Simulation summary

compound & case & theory & strain energy [meV/atom] & avg. in-plane σ$_{2D}$ (tension > 0) [N/m] \\
\hline
SSe$_5$Ti$_3$ & nanosheet, +0.5% biaxial strain in its plane & GFN1-xTB (tight binding) & 0.212 & 0.209 \\